DFT results

HSEsol gives a (101) slab of tetragonal BaCaZn (P4/nmm) (11.1 Å thin film) (remark: doubtful: it includes the strain energy of another functional's geometry) a surface energy σ of 0.59 J/m^2. MACE-MPA-0 (machine-learned potential) gives Zr2TiNbN4 (P4mm) a bulk modulus B0 of 264 GPa. DFT-r2SCAN predicts that Nb_W (next to 12 V and 2 W) in orthorhombic V13W3 (Amm2) (1 out of 6) has an a-axis lattice constant of 6.062 Å, a b-axis length of 8.452 Å, a cell length c of 8.638 Å, an average of the 14 shortest interatomic distances from the doping site of 2.822 Å and a ΔV_atom/V_atom of 0.454 %. DFT-PBEsol gives a (100) slab of tetragonal AlNNiSc (P4/nmm) (8.3 Å thin film) a mean density of states in a window of roughly ±0.2 eV centred on EF of 0.532 states/eV per atom. DFT-PBEsol gives a (10-10) surface slab of C2NZr3 (t_film ≈ 8 Å, surface ∥ parent {211}_cubic, outermost C → Si) a work function φ of 4.35 eV. r²SCAN+SOC predicts that tetragonal NbTi (I4/mmm) has a volume of 17.6 Å³/atom. DFT-HSE06 predicts that the (11-20) surface of Al4AsSb3 (P3m1) (4.3 Å film) has a theoretical bandgap energy of 2.23 eV. HSEsol+SOC gives a (100) slab of orthorhombic Pt3W (Pmmn) (9.1 Å thin film) (remark: doubtful: it includes the strain energy of another functional's geometry) a surface energy σ of 2.38 J/m^2.